Computed values

Q: What does transition-state theory on r2SCAN+rVV10 give for a single Ag adatom at an A step (with a square microfacet) of Au(111) (remark: this method missed its lab check on barriers)?
A: The k_terrace per path for hopping (T = 25 °C) is 2e+10 s⁻¹ and the k_terrace per path for hopping (T = 100 °C) is 4.6e+10 s⁻¹.

Task: estimate the RPBE//rev-vdW-DF2 result for the reaction ScCp2Cl* → Sc(cyclo[CCHCHCHCH])CpCl* + H* on Al/Sc-terminated Al3Sc(111) precovered with 6.9 Cl per nm² (2.03 nm² cell) (remark: an adsorbed state may be short-lived).
Answer: ETS − EIS, with the adsorbed reactant as initial state 2.44 eV

Q: What does LC-ωPBE-D3(BJ)/SMD//B3LYP-D4 give for the aqueous reaction of water with the SiCN model cluster Si(NH2)3-N(CH3)SiH3 that breaks the Si–N bond (associative mechanism in pure water, 3 extra explicit H2O, alternative to the lowest-energy path found) (remark: this method missed its lab check; ωB97M-V's Si-N barriers are far below those from measured etch rates)?
A: The largest free energy barrier at 25 °C measured from the reactants or any preceding minimum is 95.1 kJ/mol.

Task: estimate the HSE06+rVV10 on r2SCAN+rVV10 geometries result for single V atom on free-standing monolayer 1H-WSe2 with one Se of the top layer substituted by O (adsorbed state reached from the upper face, periodic substrate layer of 81 atoms).
Answer: HOMO energy relative to the vacuum level on the atom's side -4.02 eV and LUMO energy referenced to vacuum at the atom-bearing face -3.51 eV

Task: estimate the optB86b-vdW on r2SCAN geometries result for Ta migration by the interstitial mechanism in V2N (P-31m) (remark: not checked against measurements; a lower path may be missing).
Answer: Em in the (001) plane 1.76 eV, upper bound on the migration barrier for three-dimensional diffusion 2.63 eV, formation energy of the highest transition state for Ta migration, referenced to bulk Ta 7.13 eV and activation energy for migration as a true interstitial, with no stop on a host atom's site 2.48 eV

Task: estimate the RPBE//r2SCAN+rVV10 result for a rearranged form of α-cristobalite SiO2(101) with NH2, after adsorbing 0.6 HF per nm² (1.63 nm² cell) (remark: the surface is metastable, as it has a lower form).
Answer: ΔE_vac vs. the unmodified surface (referenced to the potential deep in the slab) 0.18 eV

Q: What does HSE06 ΔSCF on r2SCAN+rVV10 geometries give for a C atom (bonded to 2 H and C) of intact adsorbed C2H4 on fluorinated monoclinic HfO2(001), with 7.6 bridging F per nm² (coverage 0.95 per nm²) (remark: not checked against measurements; one of several forms of this termination; the surface is metastable, as it has a lower form)?
A: The ΔEB(C 1s) relative to C coordinated by 2 H and one C in C2H4 gas is -0.05 eV.

Q: What does RPBE on rescaled rev-vdW-DF2 geometries give for a subsurface O interstitial at the Rh(211) stepped surface (weakest-bound O at 9.9 atoms/nm² (7/cell), most stable site at 2.15–4.3 Å depth, others still adsorbed) (remark: the same calculation in rev-vdW-DF2 missed its lab check on pure metals)?
A: The ΔE vs. O(ads) is 1.96 eV.

Task: estimate the DFT (r2SCAN) result for vacancy-mediated migration of chromium in NiSi2 (Fm-3m) (substituting for Ni, as a complex with a vacant Ni site) (remark: not checked against measurements; activation energies built on it missed their lab check).
Answer: migration barrier in all three dimensions 3.46 eV and highest saddle-point energy for solute jumps, relative to the most stable solute–vacancy pair 3.46 eV

Q: What does LAK with a full core hole on r2SCAN geometries give for an O atom (neighbours Zn at 1.93 Å (which has 3 O), In at 2.19 Å (6 O), In at 2.20 Å (6 O), In at 2.32 Å (5 O); 2.56 Å from the defect) at an O vacancy (charge +2; the missing O was bonded to 2 In and 2 Zn; nearest metals Zn at 2.4 Å, In at 2.5 Å, Zn at 2.7 Å, In at 2.8 Å and Zn at 2.9 Å) in In-Zn-O in the amorphous phase (In:Zn at. ratio 1:1) (1 eV line broadening, absolute energy scale set by the measured peak of ZnO) (remark: such values missed their lab check; a learned potential made the glass)?
A: The location of the 5th of 5 maxima in the O K-edge absorption cross-section is 546.5 eV.

Task: estimate the optB88-vdW//rev-vdW-DF2 result for HCN(ads) → CH(ads) + N(ads) on Si-terminated NbSi2(10-12) at an N precoverage of 2.0 nm⁻² (lateral cell area: 1.53 nm²) (remark: the same calculation in rev-vdW-DF2 missed its lab check on clean surfaces' barriers; the surface itself rearranges; the search may have missed a lower arrangement of the layer).
Answer: ETS − EIS, with the adsorbed reactant as initial state 1.00 eV, reverse barrier height, Eb,rev, from products at infinite separation on the surface 1.76 eV and transition-state energy relative to that on the clean surface, both referenced to the gas phase 0.11 eV

Q: What does ωB97M-V/SMD//B3LYP-D4 with no outer waters give for the aqueous species WOCl(OH)3(H2O)⁻ (distorted octahedral, S = 1/2)?
A: The q_IAO(W) is 1.80 e, the intrinsic atomic orbital (IAO) partial charge of the Cl ligand is -0.60 e, the mean IAO charge of the hydroxo ligands is -0.52 e, the partial charge of the oxo oxygen in the intrinsic atomic orbital basis is -0.73 e, the total IAO partial charge of the H₂O ligand is 0.09 e and the IAO partial charge of the most positively charged hydrogen atom is 0.422 e.

Task: estimate the r2SCAN+rVV10 result for HfO2 in the centrosymmetric orthorhombic Pbcn structure with gadolinium substituting for 6.25% of the cations and fluorine for 3.12% of the anions (cell and ions relaxed to zero stress, single Hf30Gd2O62F2 SQS cell).
Answer: average Bader charge of Gd 2.25 e, average Bader charge of Hf 2.74 e, average Bader charge of O -1.37 e and average Bader charge of F -0.82 e

Q: What does r2SCAN+rVV10 give for a gain peak (mostly the symmetric C-H stretch of CH3 bonded to N; the higher in wavenumber of 2 such) in the infrared difference spectrum (after less before, reacting groups only, field normal to the surface, 20 cm-1 line width) of the step Hf(NMe2)4 → Hf(NMe2)3* + NMe2* on bare GaN(10-10) (1.0 nm² cell) (remark: the product may have lower forms)?
A: The harmonic vibrational frequency is 2958 cm-1.

Q: What does DFT (r2SCAN) give for a Ga atom (bonded to 5 O; 2.89 Å from the defect) at an O vacancy holding one H (charge -1; as H on metal; the missing O was bonded to 2 Ga; nearest metals Ga at 1.9 Å, Ga at 2.3 Å, Zn at 2.6 Å, Ga at 2.9 Å and Zn at 3.0 Å) in amorphous phase of In-Ga-Zn-O with 1:4:1 cation stoichiometry (remark: such values missed their lab check; a learned potential made the glass; metals trap two of the electrons, and in HSE06 such forms are almost never as stable as charge +1)?
A: The ⁷¹Ga C_Q is 10.2 MHz and the asymmetry ηQ of the quadrupole coupling tensor is 0.73.

Task: estimate the HSE06//r2SCAN+rVV10 result for the β-Si3N4(0001) surface bearing 6.0 OH and 6.0 NH per nm², with 1.3 HCl per nm² adsorbed (A = 1.50 nm² per surface cell) (remark: a rebuilt layer, which a real surface needn't reach; the starting surface has a lower form).
Answer: vacuum-referenced VBM of the slab's upper half -7.45 eV and lowest unoccupied state in the upper half of the slab, referenced to the vacuum level -1.36 eV

Q: What does HSE06 on r2SCAN geometries give for an O atom (bonded to 2 Ga and 1 Zn; 3.40 Å from the defect) at interstitial H (charge +1; as a hydroxyl; nearest metals Zn at 2.4 Å, Ga at 2.4 Å, Ga at 2.6 Å, Zn at 2.6 Å and Ga at 2.8 Å) in Ga-Zn-O in the amorphous phase (Ga:Zn at. ratio 2:1) (remark: such values missed their lab check; a learned potential made the glass; includes a lasting rearrangement of the glass)?
A: The C_Q(¹⁷O) is 5.22 MHz.

Q: What does hybrid DFT (HSE06) give for In on Al's site near the interface of Al2O3 on As-terminated In0.5Ga0.5As(001) (0.2 Å into the amorphous Al2O3 from interface 1, the upper As-terminated (001) face of In0.5Ga0.5As against Al2O3, at a site bonded to 1 As + 4 O) (remark: one site in one model; this method missed its lab check)?
A: The A_iso(75As) of the atom with the highest spin population, q = -1 is 541.3 MHz.

Task: estimate the rev-vdW-DF2 result for the band of the Si-Si stretch of SiH bonded to two Cl and Si (mixed with the motion of the slab's own bonds; symmetric Si-Cl stretch of Cl bonded to Si; one mode per cell) at the reacting site after the step SiHCl3(g) → SiHCl2* + Cl* (at the two atoms of one dimer (bare Si and bare Si)) on Si(001)-2×1 with all other surface sites capped by Cl (A_cell = 2.4 nm²) (remark: the product may have lower forms; less sure, as it couples to atoms that were held).
Answer: harmonic vibrational frequency 415 cm-1

Task: estimate the detailed balance with unit sticking on RPBE//rev-vdW-DF2 result for CH3CCH adsorbed on the Al/Ru-terminated RuAl(110) surface (remark: the same calculation in rev-vdW-DF2 missed its lab check on binding energies).
Answer: log10(k_des/s⁻¹) at 200 °C -4.2, log10(k_des/s⁻¹) at 300 °C -0.4 and log10(k_des/s⁻¹) at 400 °C 2.2

Q: What does LC-ωPBE-D3(BJ)/SMD//B3LYP-D4 give for Si–N bond cleavage in the silicon nitride cluster model Si(NHSiH3)2(OH)-NHSiH3 by F⁻ with NH4⁺ in aqueous solution (associative route in 1 M pre-associated etchant with 3 extra explicit solvent waters) (remark: this method missed its lab check)?
A: The Gibbs free energy of the first transition state (Si-F bond formation) relative to the separated reactants at 25 °C is 50.1 kJ/mol, the free energy of intermediate 1 (adduct) at 25 °C with respect to the separated reactants is 35.4 kJ/mol, the TS2 free energy referenced to the free reactants (H-transfer step, T = 25 °C) is 48.7 kJ/mol, the Gibbs free energy of the second intermediate (adduct) relative to the separated reactants at 25 °C is 30.2 kJ/mol and the free energy at 25 °C of the third activated complex (cleavage of the Si-N bond) with the separated reactants taken as zero is 36.6 kJ/mol.

Task: estimate the LAK on r2SCAN geometries result for a Zn atom (bonded to 5 O; 3.41 Å from the defect) at an O vacancy (charge 0; the missing O was bonded to 1 In, 1 Ga and 2 Zn; nearest metals Zn at 1.6 Å, Zn at 1.6 Å, In at 2.0 Å, Ga at 2.3 Å and Zn at 3.3 Å) in amorphous phase of In-Ga-Zn-O with 2:1:3 cation stoichiometry (remark: such values missed their lab check; a learned potential made the glass).
Answer: ⁶⁷Zn quadrupole coupling constant (C_Q) -20.8 MHz

Task: estimate the DD-r2SCAN result for hydrogen in an interstitial position complexed with a scandium-on-magnesium substitution in MgO (Fm-3m) (energetically preferred configuration in each charge state) (remark: the pair may not be bound; not checked against measurements).
Answer: relaxation volume in charge state +2 with the Fermi level at the valence band maximum 10.8 Å³, charge-state +2 relaxation volume, Fermi level pinned to the conduction band edge 31.5 Å³, dE_f/dε_∥ ((001) biaxial strain, tension positive, charge state +2, EF = E_VBM) -170 meV/%, strain derivative of the defect formation energy for uniaxial stress along [110] (tensile strain positive), charge state +2, EF at the VBM, minimum over defect orientations -99 meV/% and max ∂E_form/∂ε for [110] uniaxial stress, tension positive, maximum taken over orientations, charge state q = +2, εF = VBM -60 meV/%

Q: What does ωB97M-V/C-PCM//B3LYP-D4 give for the cleavage of the Zr–O bond by aqueous HF2⁻ in the Zr(OH)3-OZr(OH)3 cluster model of ZrO2 (1 further explicit water, [etchant] = 1 M, path with the metal binding the incoming group first) (remark: this method missed its lab check; the change with temperature is unreliable; the metal has fewer neighbors than in many solids, so may react far more easily than its film; the metal may hold too few waters; with so few waters the barrier may be far off; ωB97M-V's barriers on metals are below measured ones; forms with a further bridge, which can be much lower, were left out)?
A: The base-10 logarithm of the per-bond Eyring rate in s⁻¹ at 80 °C and an etchant concentration of 1 mol L⁻¹ is 2.4.